Computed values

FeCo4Al5 (space group P4/mmm) | r²SCAN | net magnetic moment μ: 0.03 Bohr magnetons per atom
VW2Si6 (space group Immm), pressurized to 8 GPa | r²SCAN | longest Si–X distance (X = first-shell neighbor): 2.638 angstrom | volumetric change: -3.371 %
Tl2CrF6 (space group P-3m1) | GGA-PBEsol | calculated band-gap energy: 0.00 eV
Ba3Ta2O3S4 (space group P6_3) | GGA-PBEsol | density of states N(E) averaged over approximately EF ± 0.4 eV: 0.300 states/eV per atom
MgCd2ZnTe4 (space group P3m1) | r²SCAN | electron band mass: 0.13 m_e
MgZn3O4 (space group Cm) | DFT-LDA | hole conductivity effective mass (directional harmonic mean): 0.664 m_e
Sr3ZnSb2O9 (space group P-3m1) | r²SCAN (remark: doubtful) | hole conductivity effective mass (directional harmonic mean): 0.997 m_e
PaRu2In (space group Fm-3m), +0.8% biaxial strain in the (001) plane | PET-MAD-S 1.6 (machine-learned potential) | energy relative to the unstrained structure: 1.485 meV per atom | average in-plane stress (σxx + σyy)/2 (tensile > 0): 1.555 GPa
NiPbH6 (space group R-3m) | PBEsol+SOC | calculated band-gap energy: 1.91 eV
Pb2SnZnS4 (space group P4/mmm) | SOGGA | power reflection coefficient at 589 nm: 52.54 % | optical constant n at 589 nm: 4.977 | Im(ñ) at 589 nm: 2.494 | optical constant n at 193 nm: 1.149 | Im(ñ) at 193 nm: 1.831
NaTaI6 (space group C2/m), -2% biaxial strain in the (010) plane | DFT-LDA | calculated band-gap energy: 0.89 eV
WTi2S2Se4 (space group P3m1), (0001) biaxial strain, ε = -1% | GFN1-xTB (tight binding) (remark: doubtful: it relaxed to a cell whose proportions differ from the given one's by over 8%) | calculated band-gap energy: 0.00 eV